transition-state theory on HSE06-D3(BJ)//r²SCAN+rVV10 run on clean Si(001)-2×1, strained by −3.0% in its plane, reaction Si2H6(g) → Si2H5* + H* (dissociative adsorption) at the two atoms of one dimer (bare Si and bare Si), 2.22 nm² cell (remark: r2SCAN+rVV10 missed its lab check on barriers) finished: log10 of the reaction rate per free site in s⁻¹ from the gas at 1 Torr and 600 °C = 4.3, log10 of the reaction rate per free site in s⁻¹ from the gas at 1 Torr and 800 °C = 3.7, log10 of the reaction rate per free site in s⁻¹ from the gas at 1 Torr and 1000 °C = 3.4, log10 of the rate coefficient in s⁻¹ for crossing the barrier out of the adsorbed state at 400 °C = 9.9, log10 of the rate coefficient in s⁻¹ for crossing the barrier out of the adsorbed state at 600 °C = 10.3, log10 of the rate coefficient in s⁻¹ for crossing the barrier out of the adsorbed state at 800 °C = 10.5
transition-state theory on ωB97M-V//r²SCAN+rVV10 run on α-cristobalite SiO2(101) with 4.9 Q3 silanols (single Si-OH) per nm², reaction O-TaCl4* + Si2H6 → O-TaHCl3* + SiH2(SiH3)Cl (ligand swap with a co-reactant; following O-H* + TaCl5 → O-TaCl4* + HCl; the grafted Ta is bonded to one O and one OH of the surface), 1.63 nm² cell (remark: not checked against measurements) finished: log10 of the reaction rate per free site in s⁻¹ from the gas at 1 Torr and 100 °C = -7.3, log10 of the reaction rate per free site in s⁻¹ from the gas at 1 Torr and 200 °C = -5.4, log10 of the reaction rate per free site in s⁻¹ from the gas at 1 Torr and 300 °C = -4.1, log10 of the reaction rate per free site in s⁻¹ from the gas at 1 Torr and 400 °C = -3.2, log10 of the rate coefficient in s⁻¹ for crossing the barrier out of the adsorbed state at 100 °C = -3.2, log10 of the rate coefficient in s⁻¹ for crossing the barrier out of the adsorbed state at 200 °C = 0.0
transition-state theory on ωB97M-V//r²SCAN+rVV10 with a CCSD(T) cluster correction run on H/Si(001)-(2×1), reaction Ge2H6(g) + H* → GeH3* + GeH4(g) (exchange with a surface group; the molecule's Ge atom gives one of its own H atoms to the leaving group, and takes the surface's) at a surface Ge atom next to Ge, 2.36 nm² cell (remark: not checked against measurements) finished: log10 of the reaction rate per free site in s⁻¹ from the gas at 1 Torr and 400 °C = -7.1, log10 of the reaction rate per free site in s⁻¹ from the gas at 1 Torr and 600 °C = -4.7, log10 of the reaction rate per free site in s⁻¹ from the gas at 1 Torr and 800 °C = -3.1, log10 of the reaction rate per free site in s⁻¹ from the gas at 1 Torr and 1000 °C = -2.0, log10 of the rate coefficient in s⁻¹ for crossing the barrier out of the adsorbed state at 400 °C = 0.5, log10 of the rate coefficient in s⁻¹ for crossing the barrier out of the adsorbed state at 600 °C = 3.6
transition-state theory on RPBE//r²SCAN+rVV10 run on clean Ge(001)-2×1, reaction SiHCl3(g) → SiCl3* + H* (dissociative adsorption) at the two atoms of one dimer (bare Ge and bare Ge), 2.56 nm² cell (remark: r2SCAN+rVV10 missed its lab check on barriers) finished: log10 of the reaction rate per free site in s⁻¹ from the gas at 1 Torr and 300 °C = -6.2, log10 of the reaction rate per free site in s⁻¹ from the gas at 1 Torr and 400 °C = -5.1, log10 of the reaction rate per free site in s⁻¹ from the gas at 1 Torr and 500 °C = -4.2